Simulation summary

crystal & symmetry & case & method & remark & result & experimental value \\
\hline
FePt2Hg & P4/mmm & (110) surface, 8.1 Å film & r²SCAN & - & work function 4.76 eV & - \\
SrMgHfTiO6 & Pmm2 & - & PBE+U & - & conduction-band effective mass 0.79 m0 & - \\
Ti & - & (0001) film, about 12 Å thick, with Ta for the outermost Ti & WC & - & work function 4.98 eV & - \\
Ga₂SeS & P-6m2, no. 187 & Cd_Ga (next to 1 Ga and 3 S), 1 out of 16 & MACE-MPA-0+D3(BJ) (machine-learned potential) & - & substitution energy 0.77 eV & - \\
ZrSnSe4 & P2/m & In substituting for Sn, 1 in 4 & vdW-DF-C09 & doubtful: it includes the strain energy of another functional's geometry & substitution energy 0.15 eV & - \\
wurtzite SiC (10-10) surface & - & slab thickness 5.4 Å, H-passivated & r²SCAN & - & ionization potential 5.25 eV & - \\
TiMg₂SiO₆ & Cm, no. 8 & - & WC & - & formation energy per atom -2.87 eV atom⁻¹ & - \\
orthorhombic PtSi (010) surface & Pnma, no. 62 & d_slab = 7.2 Å & r²SCAN & - & DOS within ~0.4 eV of E_F 0.367 states/eV per atom & - \\
PdNi₂Sb₄ & C2/m, no. 12 & - & PBEsol & - & DOS within ~0.2 eV of E_F 0.511 states/eV per atom & - \\
MnNbSi2 & P21 & - & PBEsol & - & net magnetic moment μ 0.26 μB per atom & - \\
α-cristobalite SiO₂ & P4₁2₁2, no. 92 & - & PBE & doubtful & unit cell dimension c 7.111 Å & a = 4.97, c = 6.93 Å (low cristobalite) \\
GaSb (100) surface & I-4m2, no. 119 & d_slab = 11.1 Å & PBEsol & doubtful: it includes the strain energy of another functional's geometry & surface energy per unit area 0.42 J/m^2 & - \\
Zn₂MgS₃ & R3m, no. 160 & neutral v_S (next to 1 Mg and 3 Zn), cell size N_atoms = 24 & PBEsol & - & mean outward NN displacement Δr around the defect -0.150 Å; maximum change in position of a host atom 0.584 Å & - \\
TaAgS₃ (110) surface & Cmcm, no. 63 & d_slab = 13.2 Å & rev-vdW-DF2 & doubtful: it includes the strain energy of another functional's geometry & surface energy per unit area 1.07 J/m^2 & - \\
Bi2Se3 & Pnma & (001) surface, 11.4 Å film & PBEsol & - & ionization potential 5.43 eV & - \\
TaNbC₂ (110) surface & P4/mmm, no. 123 & d_slab = 11.1 Å & PBEsol & - & surface energy per unit area 1.80 J/m^2 & - \\
SnPb5Ge6Si8 & Pm & - & PET-MAD-S 1.6 (machine-learned potential) & - & volume 26.7 Å³/atom & - \\
Sb₄Se₅S & Pmn2₁, no. 31 & sheet, N = 2 layers & LAK & - & ionization potential 5.21 eV & - \\
SrBa & Pm-3m, no. 221 & Eu_Ba, 1 out of 16 & r²SCAN & - & DOS within ~0.4 eV of E_F 1.510 states/eV per atom; spin polarization around the Fermi energy 5.08 %; total spin magnetic moment of the cell 7.19 Bohr magnetons; highest spin magnetic moment among all atomic sites 7.318 Bohr magnetons & - \\
InScN₂ & Pmmn, no. 59 & - & r²SCAN & doubtful & orientationally averaged effective hole mass (harmonic average) 0.585 m0 & - \\
CaHfCu7Hg3 & Pm & - & PET-OMat-S (machine-learned potential) & - & incompressibility 85 GPa & - \\
TaHf₂Si₉C₁₂ & P31m, no. 157 & - & PBE & - & mixing energy relative to TaSi₃C₄ and HfSi₃C₄ in the P3m1 structure 0.944 meV per atom & - \\
InCuSe₂ (11-20) surface & P3m1, no. 156 & d_slab = 4.1 Å & PBE & - & calculated minimum direct band gap 1.042 eV & bulk InCuSe2 (I-42d): band gap 1.01 eV \\
Y4Ga3AlN8 & Pm & - & PET-MAD-S 1.6+D3(BJ) (machine-learned potential) & - & incompressibility 118 GPa & - \\
MgCdZn2Te4 & Cm & (010) surface, 4.4 Å film & LAK & - & ionization potential 5.62 eV & - \\
Mg₄AsBr₃Cl₂ & P-62m, no. 189 & - & PBEsol & - & ε_s 10.8 & - \\
Hg₃AsSe₃SI & P6₃mc, no. 186 & sheet, N = 3 layers & PBEsol+D3(BJ) & doubtful & EA 3.87 eV & - \\
NiPdSi₂ & P2₁/m, no. 11 & - & PBE & - & smallest interatomic separation 2.293 Å & - \\
AlGa₂As₃ (100) surface & Imm2, no. 44 & d_slab = 4.1 Å & HSE06@PBE & - & calculated minimum direct band gap 2.522 eV & - \\
YNbPd & I4mm & (110) surface, 11.4 Å film & PBE & - & work function 2.97 eV & - \\
TiHfSi₈C₁₀ & Cm, no. 8 & - & PBEsol & - & orientationally averaged effective hole mass (harmonic average) 0.810 m0 & - \\
TaAlO₄ (100) surface & C2/m, no. 12 & d_slab = 5.8 Å & r²SCAN & - & calculated minimum direct band gap 4.943 eV & - \\